Simulation summary

Crystal; System; Method; Remark; Change from the bulk in the spacing between cation layers 2 and 3 (counted from the surface, mean of both faces) [%]; Change from the bulk in the spacing between cation layers 3 and 4 (counted from the surface, mean of both faces) [%]; Change from the bulk in the spacing between cation layers 4 and 5 (counted from the surface, mean of both faces) [%]
unsupported 8-cation-layer HfO₂ (1̄11) slab cleaved from the monoclinic P21/c phase; 4 O per face in a 44 Å² surface unit cell, each replaced with 2 F; r²SCAN+rVV10; not checked against measurements; 0.2; 0.2; 0.1